First-principles data

Compound & Space group & Functional & Result \\
\hline
monoclinic Ca$_2$Ag$_2$Al$_3$ & C2/m & DFT (r2SCAN) & interband imaginary permittivity ε″ at 0.5 eV 81; interband imaginary permittivity ε″ at 0.75 eV 53; interband imaginary permittivity ε″ at 1 eV 31; interband imaginary permittivity ε″ at 1.25 eV 23; interband imaginary permittivity ε″ at 1.5 eV 20; interband imaginary permittivity ε″ at 2 eV 17 \\
orthorhombic Pr$_4$O$_4$Se$_3$ & Amm2 & DFT (r2SCAN) & mean net atomic charge of Pr from Bader analysis 2.11 e; mean net atomic charge of O from Bader analysis -1.40 e; mean net atomic charge of Se from Bader analysis -0.94 e \\